Ba3P2S8 (barium tetrathiophosphate) (P-3m1, no. 164) by HSE06 → computed band-gap energy 3.06 eV
BaTaO3 (P63/mmc) by r²SCAN → density 8.36 g cm⁻³, decomposition energy (negative if stable) 124 meV per atom, cohesive energy 6.76 eV/atom, DOS at the Fermi level 0.07 per eV per atom
Zn5Te4S (P3m1) by r2SCAN+rVV10 → modulus of rigidity 25 GPa, elastic modulus (E) 66 GPa
TiV2O6 (Cm) by r2SCAN+U → bulk elastic modulus 151 GPa
stannite-type ZnCu2SiTe4 by r²SCAN → magnetic moment 0.00 Bohr magnetons per atom
Ag4TeSe2 (P1, no. 1) by r²SCAN → density 7.25 g cm⁻³, decomposition energy (negative if stable) 38 meV per atom, cohesive energy 2.76 eV/atom
PtNiMn2Sb2(0001) slab (R3m, no. 160) by r²SCAN → E_surf 1.18 J/m^2
AuPtTi6 (Pm-3, no. 200), j: 0.0, double counting: fixed, bands: r2scan, kelvin: 600 by r2SCAN+DMFT at 600 K with J = 0 eV and a fixed double counting, paramagnetic → gap in the paramagnetic DMFT spectral function 0.0 eV, m*/m_band (DMFT) 1.15, coefficient of the T-linear electronic heat capacity per formula unit in DMFT 18.5 mJ/(mol K²), maximum persistent local magnetic moment along one axis in the paramagnetic state (DMFT) 0.09 μB, largest instantaneous local magnetic moment along one axis from DMFT 1.47 μB
cubic tripotassium antimonide (Fm-3m, no. 225) by r²SCAN → density 2.63 g cm⁻³, decomposition energy (negative if stable) 15 meV per atom, cohesive energy 1.82 eV/atom; vs measured: density = 2.59 g/cm³ (cubic, X-ray density)
MgNi3Ga2 (P63/mmc) by r²SCAN → density 7.29 g cm⁻³, decomposition energy (negative if stable) 6 meV per atom, cohesive energy 3.92 eV/atom, DOS at the Fermi level 0.34 per eV per atom
PdAg2P2O7 (C2/c, no. 15) by r2SCAN+rVV10 → enthalpy of formation -1.56 eV/atom
ZnTi3 (Pm-3m, no. 221) by r²SCAN → density 5.38 g cm⁻³, decomposition energy (negative if stable) 22 meV per atom, cohesive energy 3.99 eV/atom, DOS at the Fermi level 0.91 per eV per atom